Compound, System, Functional, Remark, Result
amorphous gallium-zinc oxide (1:5 Ga:Zn), "Zn atom (neighbours O at 1.90, 1.93, 1.99 and 2.00 Å; nearest metal Zn at 2.74 Å; 4.1 Å from the defect) at an O vacancy holding one H (charge 0; as H on metal; the missing O was bonded to 1 Ga and 3 Zn; nearest metals Ga at 1.7 Å, Zn at 2.0 Å, Zn at 2.0 Å, Zn at 2.2 Å and Zn at 3.1 Å)", LAK on r2SCAN geometries, a learned potential made the glass; this form is never the stable one in HSE06, net s spin on the atom (in its PAW sphere) 0.003 electrons; net p spin on the atom (in its PAW sphere) 0.003 electrons; net d spin on the atom (in its PAW sphere) 0.002 electrons
amorphous Ga-Zn oxide (Ga:Zn = 1:2), "Ga atom (neighbours O at 1.79, 1.83 and 1.88 Å; nearest metal Zn at 3.03 Å; 1.58 Å from the defect) with the most spin in its sphere at an O vacancy (charge +1; the missing O was bonded to 1 Ga and 3 Zn; nearest metals Ga at 1.6 Å, Zn at 2.0 Å, Zn at 2.2 Å, Zn at 2.3 Å and Zn at 3.2 Å)", HSE06 on r2SCAN geometries, a learned potential made the glass; this form is never the stable one in HSE06, net s spin on the atom (in its PAW sphere) 0.091 electrons; net p spin on the atom (in its PAW sphere) 0.115 electrons; net d spin on the atom (in its PAW sphere) 0.010 electrons
a-In–Ga–Zn–O with cation ratio In:Ga:Zn = 5:1:3, "In atom (neighbours O at 2.12, 2.19, 2.21, 2.26 and 2.26 Å; nearest metal In at 3.11 Å; 2.02 Å from the defect) with the most spin in its sphere at an O vacancy (charge +1; the missing O was bonded to 4 In; nearest metals In at 2.0 Å, In at 2.0 Å, In at 2.3 Å, In at 3.6 Å and In at 3.7 Å)", HSE06 on r2SCAN geometries, a learned potential made the glass; it may ionize in a larger cell; this form is never the stable one in HSE06, net s spin on the atom (in its PAW sphere) 0.057 electrons; net p spin on the atom (in its PAW sphere) 0.039 electrons; net d spin on the atom (in its PAW sphere) 0.008 electrons
amorphous indium-gallium oxide (1:2 In:Ga), "In atom (neighbours O at 2.12, 2.16, 2.17, 2.20, 2.21 and 2.23 Å; nearest metal Ga at 2.91 Å; 4.23 Å from the defect) at an O vacancy (charge +1; the missing O was bonded to 1 In and 2 Ga; nearest metals Ga at 1.8 Å, Ga at 2.0 Å, In at 2.3 Å, In at 3.3 Å and Ga at 3.5 Å)", LAK on r2SCAN geometries, a learned potential made the glass; it may ionize in a larger cell; this form is never the stable one in HSE06, net s spin on the atom (in its PAW sphere) 0.004 electrons; net p spin on the atom (in its PAW sphere) 0.001 electrons; net d spin on the atom (in its PAW sphere) 0.001 electrons
amorphous indium-gallium oxide (1:5 In:Ga), "In atom (neighbours O at 2.04, 2.08, 2.10, 2.18 and 2.19 Å; nearest metal Ga at 2.99 Å; 4.67 Å from the defect) at an O vacancy holding one H (charge 0; as H on metal; the missing O was bonded to 1 In and 2 Ga; nearest metals Ga at 1.8 Å, Ga at 2.0 Å, In at 2.1 Å, Ga at 3.6 Å and Ga at 3.6 Å)", HSE06 on r2SCAN geometries, a learned potential made the glass; it may ionize in a larger cell; this form is never the stable one in HSE06, net s spin on the atom (in its PAW sphere) 0.006 electrons; net p spin on the atom (in its PAW sphere) 0.000 electrons; net d spin on the atom (in its PAW sphere) 0.000 electrons
amorphous InGaZnO4, "O atom (neighbours Ga at 1.86 Å (which has 4 O), Zn at 1.99 Å (4 O), Zn at 2.03 Å (4 O), In at 2.34 Å (6 O); 2.31 Å from the defect) at interstitial H (charge 0; as H on metal; nearest metals Zn at 1.7 Å, In at 1.9 Å, Ga at 2.8 Å, Zn at 2.8 Å and In at 2.9 Å)", LAK on r2SCAN geometries, a learned potential made the glass; the structure isn't a minimum in HSE06; this form is never the stable one in HSE06, net s spin on the atom (in its PAW sphere) 0.005 electrons; net p spin on the atom (in its PAW sphere) 0.128 electrons
a-In–Ga–Zn–O with cation ratio In:Ga:Zn = 2:3:1, "O atom (neighbours Ga at 1.81 Å (which has 3 O), Ga at 1.87 Å (4 O), In at 2.25 Å (5 O); 2.86 Å from the defect) at an O vacancy (charge +1; the missing O was bonded to 2 Ga and 1 Zn; nearest metals Ga at 1.8 Å, Ga at 1.8 Å, Zn at 2.7 Å, Ga at 3.5 Å and Zn at 3.5 Å)", r²SCAN, a learned potential made the glass; this form is never the stable one in HSE06, net s spin on the atom (in its PAW sphere) 0.003 electrons; net p spin on the atom (in its PAW sphere) 0.067 electrons
amorphous indium-gallium oxide (2:1 In:Ga), "In atom (neighbours O at 2.11, 2.19, 2.21, 2.23, 2.25, 2.28 and 2.51 Å; nearest metal Ga at 3.02 Å; 3.18 Å from the defect) at interstitial H (charge 0; as H on metal; nearest metals In at 2.1 Å, Ga at 2.7 Å, In at 2.8 Å, In at 3.2 Å and Ga at 3.2 Å)", LAK on r2SCAN geometries, a learned potential made the glass; the structure isn't a minimum in HSE06; this form is never the stable one in HSE06, net s spin on the atom (in its PAW sphere) -0.002 electrons; net p spin on the atom (in its PAW sphere) -0.002 electrons; net d spin on the atom (in its PAW sphere) 0.000 electrons
a-In–Ga–Zn–O with cation ratio In:Ga:Zn = 1:2:1, "In atom (neighbours O at 2.05, 2.14, 2.16, 2.16 and 2.26 Å; nearest metal Ga at 2.97 Å; 2.91 Å from the defect) at interstitial H (charge 0; as H on metal; nearest metals Ga at 1.7 Å, Ga at 2.7 Å, In at 2.9 Å, Ga at 3.0 Å and Ga at 3.1 Å)", HSE06 on r2SCAN geometries, a learned potential made the glass; this form is never the stable one in HSE06, net s spin on the atom (in its PAW sphere) -0.001 electrons; net p spin on the atom (in its PAW sphere) -0.001 electrons; net d spin on the atom (in its PAW sphere) 0.000 electrons
a-In–Ga–Zn–O with cation ratio In:Ga:Zn = 4:2:3, "In atom (neighbours O at 2.05, 2.11, 2.12, 2.19 and 2.28 Å; nearest metal In at 3.06 Å; 4.38 Å from the defect) at an O vacancy (charge +1; the missing O was bonded to 1 In and 2 Ga; nearest metals Ga at 1.8 Å, In at 1.9 Å, Ga at 2.9 Å, In at 3.0 Å and Zn at 3.3 Å)", LAK on r2SCAN geometries, a learned potential made the glass; this form is never the stable one in HSE06, net s spin on the atom (in its PAW sphere) 0.003 electrons; net p spin on the atom (in its PAW sphere) 0.002 electrons; net d spin on the atom (in its PAW sphere) 0.001 electrons
amorphous indium-zinc oxide (5:1 In:Zn), "In atom (neighbours O at 2.14, 2.19, 2.19, 2.19, 2.25 and 2.27 Å; nearest metal In at 3.21 Å; 4.84 Å from the defect) at an O vacancy (charge +1; the missing O was bonded to 4 In; nearest metals In at 1.9 Å, In at 2.1 Å, In at 2.4 Å, In at 2.9 Å and In at 3.7 Å)", HSE06 on r2SCAN geometries, a learned potential made the glass; it may ionize in a larger cell; this form is never the stable one in HSE06, net s spin on the atom (in its PAW sphere) 0.003 electrons; net p spin on the atom (in its PAW sphere) 0.001 electrons; net d spin on the atom (in its PAW sphere) 0.000 electrons
amorphous indium-zinc oxide (1:2 In:Zn), "O atom (neighbours Zn at 1.93 Å (which has 3 O), Zn at 2.02 Å (4 O), In at 2.17 Å (6 O), In at 2.31 Å (6 O); 2.81 Å from the defect) at an O vacancy (charge +1; the missing O was bonded to 4 Zn; nearest metals Zn at 1.9 Å, Zn at 1.9 Å, Zn at 2.0 Å, Zn at 2.4 Å and Zn at 3.4 Å)", LAK on r2SCAN geometries, a learned potential made the glass; it may ionize in a larger cell; this form is never the stable one in HSE06, net s spin on the atom (in its PAW sphere) 0.005 electrons; net p spin on the atom (in its PAW sphere) 0.039 electrons
amorphous In-Ga-Zn oxide (In:Ga:Zn = 1:1:2), "Zn atom (neighbours O at 1.90, 1.98, 1.98 and 2.05 Å; nearest metal Zn at 2.93 Å; 2.38 Å from the defect) at interstitial H (charge 0; as H on metal; nearest metals Zn at 1.8 Å, Zn at 2.4 Å, Zn at 2.4 Å, Zn at 2.7 Å and Zn at 3.1 Å)", HSE06 on r2SCAN geometries, a learned potential made the glass; this form is never the stable one in HSE06, net s spin on the atom (in its PAW sphere) -0.003 electrons; net p spin on the atom (in its PAW sphere) -0.003 electrons; net d spin on the atom (in its PAW sphere) 0.010 electrons
amorphous indium-zinc oxide (1:5 In:Zn), "O atom (neighbours Zn at 1.90 Å (which has 3 O), Zn at 1.94 Å (4 O), Zn at 2.00 Å (4 O), In at 2.26 Å (5 O); 2.7 Å from the defect) at an O vacancy holding two H (charge +1; as two H on metals; the missing O was bonded to 4 Zn; nearest metals Zn at 1.8 Å, Zn at 1.9 Å, Zn at 2.3 Å, Zn at 2.4 Å and Zn at 3.1 Å)", HSE06 on r2SCAN geometries, a learned potential made the glass; the structure isn't a minimum in HSE06; this form is never the stable one in HSE06, net s spin on the atom (in its PAW sphere) 0.002 electrons; net p spin on the atom (in its PAW sphere) 0.071 electrons
a-In–Ga–Zn–O with cation ratio In:Ga:Zn = 5:1:6, "O atom (neighbours Zn at 1.95 Å (which has 4 O), Zn at 1.98 Å (4 O), Zn at 2.04 Å (5 O), In at 2.21 Å (4 O); 3.39 Å from the defect) at an O vacancy (charge +1; the missing O was bonded to 1 In, 1 Ga and 2 Zn; nearest metals Ga at 1.9 Å, In at 2.0 Å, Zn at 2.0 Å, Zn at 2.8 Å and Zn at 2.9 Å)", LAK on r2SCAN geometries, a learned potential made the glass; it may ionize in a larger cell; this form is never the stable one in HSE06, net s spin on the atom (in its PAW sphere) 0.004 electrons; net p spin on the atom (in its PAW sphere) 0.045 electrons
a-In–Ga–Zn–O with cation ratio In:Ga:Zn = 4:1:1, "O atom (neighbours In at 2.10 Å (which has 5 O), In at 2.12 Å (5 O), In at 2.20 Å (5 O); 5.63 Å from the defect) at an O vacancy holding one H (charge 0; as H on metal; the missing O was bonded to 2 In, 1 Ga and 1 Zn; nearest metals Zn at 2.0 Å, In at 2.3 Å, In at 2.3 Å, Ga at 2.3 Å and Ga at 3.3 Å)", LAK on r2SCAN geometries, a learned potential made the glass; it may ionize in a larger cell; this form is never the stable one in HSE06, net s spin on the atom (in its PAW sphere) 0.007 electrons; net p spin on the atom (in its PAW sphere) 0.050 electrons
a-In–Ga–Zn–O with cation ratio In:Ga:Zn = 1:3:2, "Ga atom (neighbours O at 1.83, 1.85, 1.86 and 1.90 Å; nearest metal Zn at 2.90 Å; 4.49 Å from the defect) at an O vacancy (charge +1; the missing O was bonded to 2 In, 1 Ga and 1 Zn; nearest metals In at 2.1 Å, Zn at 2.2 Å, In at 2.4 Å, Ga at 3.0 Å and Zn at 3.1 Å)", r²SCAN, a learned potential made the glass; this form is never the stable one in HSE06, net s spin on the atom (in its PAW sphere) 0.005 electrons; net p spin on the atom (in its PAW sphere) 0.004 electrons; net d spin on the atom (in its PAW sphere) 0.001 electrons
amorphous indium-zinc oxide (1:3 In:Zn), "Zn atom (neighbours O at 1.93, 1.93, 2.00 and 2.00 Å; nearest metal Zn at 2.82 Å; 2.71 Å from the defect) at an O vacancy holding two H (charge +1; as two H on metals; the missing O was bonded to 4 Zn; nearest metals Zn at 1.7 Å, Zn at 2.0 Å, Zn at 2.5 Å, Zn at 3.2 Å and Zn at 3.5 Å)", r²SCAN, a learned potential made the glass; the structure isn't a minimum in HSE06; this form is never the stable one in HSE06, net s spin on the atom (in its PAW sphere) -0.002 electrons; net p spin on the atom (in its PAW sphere) -0.002 electrons; net d spin on the atom (in its PAW sphere) 0.004 electrons
amorphous In-Ga-Zn oxide (In:Ga:Zn = 3:2:1), "In atom (neighbours O at 2.01, 2.13, 2.19 and 2.22 Å; nearest metal Ga at 2.86 Å; 1.91 Å from the defect) with the most spin in its sphere at an O vacancy (charge +1; the missing O was bonded to 3 In and 1 Ga; nearest metals In at 1.9 Å, In at 2.3 Å, In at 2.5 Å, Ga at 2.8 Å and In at 3.8 Å)", HSE06 on r2SCAN geometries, a learned potential made the glass; it may ionize in a larger cell; this form is never the stable one in HSE06, net s spin on the atom (in its PAW sphere) 0.087 electrons; net p spin on the atom (in its PAW sphere) 0.054 electrons; net d spin on the atom (in its PAW sphere) 0.010 electrons
a-In–Ga–Zn–O with cation ratio In:Ga:Zn = 1:1:4, "O atom (neighbours Zn at 1.89 Å (which has 3 O), Zn at 1.95 Å (4 O), Zn at 1.99 Å (4 O), Zn at 2.19 Å (4 O); 2.89 Å from the defect) at an O vacancy holding one H (charge 0; as H on metal; the missing O was bonded to 4 Zn; nearest metals Zn at 1.5 Å, Zn at 2.3 Å, Zn at 2.9 Å, Zn at 3.1 Å and Zn at 3.2 Å)", LAK on r2SCAN geometries, a learned potential made the glass; it may ionize in a larger cell; this form is never the stable one in HSE06, net s spin on the atom (in its PAW sphere) 0.005 electrons; net p spin on the atom (in its PAW sphere) 0.043 electrons
amorphous Ga-Zn oxide (Ga:Zn = 5:1), "Ga atom (neighbours O at 1.88, 1.88, 2.03 and 2.06 Å; nearest metal Ga at 2.85 Å; 2.18 Å from the defect) with the most spin in its sphere at an O vacancy holding two H (charge +1; as one H on metal and a hydroxyl; the missing O was bonded to 3 Ga; nearest metals Ga at 1.8 Å, Ga at 1.9 Å, Ga at 2.3 Å, Zn at 2.8 Å and Ga at 3.0 Å)", r²SCAN, a learned potential made the glass; this form is never the stable one in HSE06, net s spin on the atom (in its PAW sphere) 0.146 electrons; net p spin on the atom (in its PAW sphere) 0.107 electrons; net d spin on the atom (in its PAW sphere) 0.006 electrons
a-In–Ga–Zn–O with cation ratio In:Ga:Zn = 1:4:1, "Ga atom (neighbours O at 1.86, 1.88, 2.14, 2.14 and 2.33 Å; nearest metal Ga at 2.68 Å; 3.41 Å from the defect) at an O vacancy holding one H (charge 0; as H on metal; the missing O was bonded to 2 Ga; nearest metals Ga at 1.8 Å, Ga at 2.5 Å, Zn at 2.7 Å, Ga at 2.8 Å and Zn at 3.0 Å)", r²SCAN, a learned potential made the glass; this form is never the stable one in HSE06, net s spin on the atom (in its PAW sphere) 0.030 electrons; net p spin on the atom (in its PAW sphere) 0.027 electrons; net d spin on the atom (in its PAW sphere) 0.015 electrons
amorphous indium-zinc oxide (1:1 In:Zn), "O atom (neighbours Zn at 1.93 Å (which has 3 O), Zn at 1.97 Å (4 O), Zn at 1.97 Å (4 O), In at 2.30 Å (6 O); 3.16 Å from the defect) at an O vacancy (charge +1; the missing O was bonded to 2 In and 3 Zn; nearest metals Zn at 1.9 Å, In at 2.2 Å, Zn at 2.4 Å, Zn at 2.6 Å and In at 2.6 Å)", LAK on r2SCAN geometries, a learned potential made the glass; it may ionize in a larger cell; this form is never the stable one in HSE06, net s spin on the atom (in its PAW sphere) 0.004 electrons; net p spin on the atom (in its PAW sphere) 0.048 electrons
amorphous Ga2O3, "Ga atom (neighbours O at 1.85, 1.88, 1.89, 1.92 and 2.22 Å; nearest metal Ga at 2.80 Å; 4.99 Å from the defect) at an O vacancy (charge +1; the missing O was bonded to 3 Ga; nearest metals Ga at 1.6 Å, Ga at 2.8 Å, Ga at 2.9 Å, Ga at 3.2 Å and Ga at 3.3 Å)", r²SCAN, a learned potential made the glass; this form is never the stable one in HSE06, net s spin on the atom (in its PAW sphere) 0.004 electrons; net p spin on the atom (in its PAW sphere) 0.003 electrons; net d spin on the atom (in its PAW sphere) 0.001 electrons